According to r²SCAN, hexagonal Ba₄CaAl₅Sn in P-6m2 (remark: metallic, and in good metals electrons carry most of the heat) has a B/G of 1.42, a longitudinal sound velocity of 4.00 km/s, a transverse elastic wave velocity v_t of 2.41 km/s, a Debye sound velocity v_D of 2.67 km/s, a Debye temperature θ_D of 254 K and a minimal lattice thermal conductivity (k_min) of 0.50 W/(m K). At the r²SCAN level, KGdCu2F8 in I422 shows an average volume per atom of 14 A^3/atom. At the r²SCAN level, orthorhombic ScPdGa₂ in Pnma shows an unscreened Drude plasma energy of 3.70 eV, a smallest eigenvalue of the unscreened plasma frequency tensor of 2.72 eV, a lowest volume plasmon energy E_p of 14.62 eV, a solar absorptance of an opaque sample of 44 %, a visible light transmittance of a 10 nm film of 18 % and a hyperbolic bandwidth of 0.00 eV. According to r²SCAN+rVV10, orthorhombic K₂TlHgBr₅ in Cmc2₁ has an energy above hull (E_hull) of 79 meV/atom, a cohesive energy (E_coh) of 2.58 eV per atom, a crystallographic density D_x of 4.72 g/cm3 and a formation energy per atom including spin-orbit coupling of -1.189 eV per atom. At the r²SCAN level, CsKH4 in P1 shows an average volume per atom of 22 A^3/atom. At the r²SCAN+rVV10 level, triclinic C₂₀H₂₀Br₂CuN₄O₄ in P-1 shows a formation energy from the elements of -0.2 eV per atom. At the r²SCAN level, tetragonal Be₄MnSe₅ in I-4 shows a density-of-states mass of conduction electrons of 1.3 mₑ, a CB effective density of states at 300 K of 3.7e+19 per cm³, a gap to the next-higher conduction band in the same spin channel of 0.12 eV, a hole effective mass m_h* of 1.2 mₑ, a valence-band density-of-states effective mass of 2.5 mₑ and a VB effective density of states at 300 K of 1e+20 per cm³. At the r²SCAN level, tetragonal VFe₈ in I4/mmm shows an optical dielectric constant (real part, 633 nm) of 0.87 and an Im(ε) at 633 nm of 24. According to r²SCAN, cubic Cd₃BeS₄ in P-43m has a 11 component of the elastic stiffness tensor in Voigt notation of 88.3 GPa, a 12 component of the elastic stiffness tensor in Voigt notation of 57.7 GPa and a 44 component of the elastic stiffness tensor in Voigt notation of 32.9 GPa. According to r²SCAN+rVV10 shifted to the HSE06 gap, monoclinic C₁₆H₈Br₂O₄ in C2/c has a zero-frequency electronic refractive index of 1.82, an optical dielectric constant of 3.31, a refractive index n (λ = 589 nm) of 1.87, an optical anisotropy Δn in the long-wavelength limit of 0.384, a birefringence Δn at 589 nm of 0.429 and a V-number of 24. At the r²SCAN level, monoclinic KLiBeO₂ in C2/c shows an average volume per atom of 10 A^3/atom. According to r²SCAN+rVV10, cubic Ba₄BiTe₃ in Pm-3m has a N(E_F) of 0.39 per eV per atom. At the r²SCAN+rVV10 level, monoclinic TiTaSe₄ in P2/m shows a 3d orbital population per Ti atom (occupied states) of 2.7, a DOS-weighted average of E − E_F over occupied Ti 3d states of -3.00 eV, a 5d orbital population per Ta atom (occupied states) of 3.8, a 4p orbital population per Se atom (occupied states) of 4.4 and a DOS-weighted average of E − E_F over occupied Se 4p states of -3.44 eV. According to r²SCAN, orthorhombic Ca₂Pd₂Si in Fdd2 has a spectral reflectance R(λ) at 450 nm of 47 %, a spectral reflectance R(λ) at 550 nm of 55 %, a spectral reflectance R(λ) at 633 nm of 58 % and a spectral reflectance R(λ) at 650 nm of 59 %. At the r²SCAN+U+rVV10 level, monoclinic SrCa₂MnBr₈ in P2/m shows an average volume per atom of 32 A^3/atom. According to r²SCAN, monoclinic Li₄CrTi₃S₈ in Cm has a mean atoms-in-molecules (AIM) charge on Li of 0.90 e, a mean atoms-in-molecules (AIM) charge on Cr of 1.42 e, a mean atoms-in-molecules (AIM) charge on Ti of 1.72 e and a mean atoms-in-molecules (AIM) charge on S of -1.28 e.